Simulation summary

Formula, Symmetry, System, Method, Result
Nb-Al compound NbAl6, "C2/m, #12", -1.6% [001] uniaxial strain, r²SCAN+SOC, density of electronic states g(E) within roughly 0.2 eV on either side of the Fermi level 0.466 states/eV per atom
InSb3S2Te4, "Pm, #6", under biaxial strain of -2% in the (001) plane, HSE06+D3, calculated smallest valence-to-conduction band gap at the same k-point 0.996 eV; strain energy per atom 5.881 meV per atom; avg. in-plane stress (+ = tension) -1.577 GPa
calcium thallium iodide CaTl2I4, "C2/m, #12", -, DFT-r2SCAN, hole conductivity effective mass (directional harmonic mean) 2.332 m_0; Voigt–Reuss–Hill shear modulus 6.83 GPa; polycrystalline Young's modulus (Hill) 16.99 GPa; Poisson's ratio (Hill) 0.244; polycrystalline longitudinal sound velocity 1.940 km s⁻¹
indium aluminum selenide InAlSe3, "Cmc2_1, #36", under biaxial strain of -1.5% in the (010) plane, HSE06+D3, calculated E_g 2.2 eV
CoGa2Al6, P-62m, -, HSE03+SOC, density of electronic states g(E) within roughly 0.2 eV on either side of the Fermi level 0.248 states/eV per atom
Rh-Co compound RhCo7, "Fm-3m, #225", -, DFT-r2SCAN, density of electronic states g(E) within roughly 0.2 eV on either side of the Fermi level 0.725 states/eV per atom; spin polarization around the Fermi energy -63.59 %; maximum local spin moment 1.988 μ_B
rocksaline MgMoN2, -, +3% shear deformation between [11-20] and [0001], DFT-r2SCAN, median photon energy hν for optical transitions 4.864 eV; strain energy per atom 4.986 meV per atom; shear stress 5.494 GPa
lanthanum cerium copper oxide La3CeCu2O8, "Amm2, #38", pressurized to 4 GPa, BEEF-vdW, volume 14 Å3/atom